DFT results

HfPtS₄ (space group P2/m), atomically thin sheet, 2 ML by DFT (LDA) (remark: doubtful: the cells may differ in a second way, such as a distortion that only some of them made, so their differences needn't come from the stated change) -> E_vac − E_VBM 6.36 eV